First-principles data

AgPF6 [Fm-3m], mobile holes (h⁺) by r2SCAN+SOC (remark: The holes are so heavy that they may hop rather than move in bands, which the calculation assumes) => maximum S²σ/τ at room temperature 13 ×10¹⁰ W/(m K² s), maximum S²σ/τ at 600 K 11 ×10¹⁰ W/(m K² s), maximum S²σ/τ at 900 K 8.5 ×10¹⁰ W/(m K² s)
monoclinic SiP2O7 [P21/c], mobile holes (h⁺) by HSE06+SOC (remark: The holes are so heavy that they may hop rather than move in bands, which the calculation assumes) => thermoelectric power at 900 K and a carrier density of 1e+18 cm⁻³ 841 μV/K, thermoelectric power at 900 K and a carrier density of 1e+19 cm⁻³ 642 μV/K, thermoelectric power at 900 K and a carrier density of 1e+20 cm⁻³ 444 μV/K, thermoelectric power at 900 K and a carrier density of 1e+21 cm⁻³ 247 μV/K